α′-Ag₃In [Pm3̄m, no. 221], neutral In vacancy, Ag-rich case, periodic cell with 32 atoms; DFT (r2SCAN) (remark: doubtful); formation energy: 0.62 eV
Mg₅O₆Zn [Cm, no. 8], neutral O vacancy (site 5 of 6), 36-atom supercell, referenced to the pure elements; MACE-MPA-0 (machine-learned potential); formation energy: 6.86 eV
In2AlGaO6 [R3], neutral In-on-Ga antisite, 40-atom cell, from the pure elements; DFT (PBE); formation energy: 0.68 eV
ordered Ge₀.₅Si₀.₅O₂ [P4̄2₁m, no. 113], neutral interstitial H, 24-atom supercell, referenced to the pure elements; DFT (PBEsol); formation energy: 2.71 eV
In2Ga2P3As [R3m], neutral In-on-Ga antisite (next to 1 As and 3 P), 32-atom cell, from the pure elements; DFT (PBEsol); formation energy: 0.23 eV
zinc-blende SiGe [F-43m], neutral Ge-on-Si antisite, 32-atom cell, Si-rich; DFT (PBEsol); formation energy: -0.09 eV
ordered Ge₀.₁₂₅Si₀.₈₇₅ [P4̄3m, no. 215], neutral Si antisite on the Ge site, Ge-rich case, periodic cell with 32 atoms; SevenNet-0 (machine-learned potential); formation energy: 0.04 eV
ordered Sn₀.₂₅Si₀.₂₅Ge₀.₅ [P3m1, no. 156], neutral Ge vacancy (next to 3 Ge and 1 Sn), 36-atom supercell, referenced to the pure elements; DFT (PBEsol); formation energy: 2.09 eV
2H-Si, neutral monovacancy, 36-atom supercell, referenced to the pure elements; DFT (PBE) (remark: doubtful: it includes the strain energy of another functional's geometry); formation energy: 3.44 eV; vs measured: Si (Fd-3m): vacancy formation energy = 4 eV (high-purity bulk, annealed in hydrogen)
ordered Mg₁.₅Zn₀.₅In [P6̄2m, no. 189], neutral interstitial B, 36-atom supercell, referenced to the pure elements; PET-OMat-S (machine-learned potential); formation energy: 1.74 eV
MnP-type GePd [Pnma, no. 62], neutral Ge vacancy, Ge-rich case, periodic cell with 32 atoms; MACE-MPA-0 (machine-learned potential); formation energy: 1.27 eV
Li3YBi2 [P-3m1], neutral Y vacancy, 36-atom cell, from the pure elements; PET-OMat-S (machine-learned potential); formation energy: 3.14 eV
B1 CTa, neutral C self-interstitial, Ta-rich case, periodic cell with 32 atoms; DFT (PBEsol); formation energy: 6.80 eV
Mo₂NbS₈W [Pmm2, no. 25], neutral W self-interstitial, 24-atom supercell, referenced to the pure elements; revTPSS (remark: doubtful: it includes the strain energy of another functional's geometry); formation energy: 1.47 eV
Hf₂O₈TiZr [Pmm2, no. 25], neutral interstitial Cu, 24-atom supercell, referenced to the pure elements; MACE-MPA-0 (machine-learned potential); formation energy: 2.33 eV
ordered PbS₀.₅Te₀.₅ [R3̄m, no. 166], neutral Te antisite on the Pb site, 28-atom supercell, referenced to the pure elements; PET-MAD-S 1.6 (machine-learned potential); formation energy: 2.14 eV
Ga3AlAsSb3 [R3m], neutral Sb-on-As antisite, 32-atom cell, from the pure elements; DFT (PBEsol) (remark: doubtful); formation energy: 0.38 eV
ordered Sc₀.₆Al₀.₄N [R3̄m, no. 166], neutral Al vacancy, 40-atom supercell, referenced to the pure elements; AM05 (remark: doubtful: it includes the strain energy of another functional's geometry); formation energy: 8.20 eV
ordered Cd₀.₅Zn₀.₅O [Cm, no. 8], neutral Cd vacancy, biaxial ε_∥ = +3%, (101̄0) plane in the ordered lattice's basis, cell size 36 atoms, μ_i at pure-element values; DFT (r2SCAN); formation energy: 5.11 eV
As₃GaIn₂ [I4̄m2, no. 119], neutral Ga vacancy, 30-atom supercell, referenced to the pure elements; PET-OMAD-S (machine-learned potential); formation energy: 3.01 eV
Al₂PtRh [P4/mmm, no. 123], neutral Rh antisite on the Pt site, referenced to the elemental phases, 32 atoms per supercell, biaxial ε_∥ = -2.25% in (001); DFT (PBEsol); formation energy: -0.26 eV
Fe₂Ni [Immm, no. 71], neutral interstitial N, Fe-rich case, periodic cell with 27 atoms; DFT (r2SCAN) (remark: doubtful: it includes the strain energy of another functional's geometry); formation energy: 0.93 eV
A15 Mo₃Si, neutral Si vacancy, Si-rich case, periodic cell with 32 atoms; DFT (r2SCAN) (remark: doubtful: it includes the strain energy of another functional's geometry); formation energy: 3.36 eV
C₂Ru [Pmmn, no. 59], neutral interstitial O, Ru-rich case, periodic cell with 24 atoms; SevenNet-l3i5 (machine-learned potential); formation energy: 0.98 eV
ordered AlP₀.₂₅As₀.₇₅ [Pmm2, no. 25], neutral P vacancy, 32-atom supercell, referenced to the pure elements; DFT (r2SCAN) (remark: doubtful: it includes the strain energy of another functional's geometry); formation energy: 4.96 eV
AsNiP [Pca2₁, no. 29], neutral Ni vacancy, 24-atom supercell, referenced to the pure elements; DFT (PBE) (remark: doubtful: it includes the strain energy of another functional's geometry); formation energy: 3.23 eV
delta′-NbN [P63/mmc], neutral Nb vacancy, 36-atom cell, N-rich; PET-MAD-S 1.6 (machine-learned potential); formation energy: -0.86 eV
ordered Cd₀.₅Mg₀.₅Te [P3m1, no. 156], neutral Te vacancy (next to 3 Cd and 1 Mg), 36-atom supercell, referenced to the pure elements; MACE-MPA-0+D3(BJ) (machine-learned potential); formation energy: 2.59 eV
MoN [P6₃/mmc, no. 194], neutral interstitial B, Mo-rich case, periodic cell with 32 atoms; rSCAN (remark: doubtful: it includes the strain energy of another functional's geometry); formation energy: 4.83 eV
CSTiW [P6̄m2, no. 187], neutral W vacancy, 32-atom supercell, referenced to the pure elements; vdW-DF2 (remark: doubtful: it includes the strain energy of another functional's geometry); formation energy: -1.95 eV
Au₂Se₄Sr [I4₁/a, no. 88], neutral Au vacancy, 28-atom supercell, referenced to the pure elements; DFT-LDA; formation energy: 1.74 eV
C₄Ge₂Si₅Sn [P3m1, no. 156], neutral C vacancy (site 3 of 4), 36-atom supercell, referenced to the pure elements; DFT (PBE); formation energy: 1.93 eV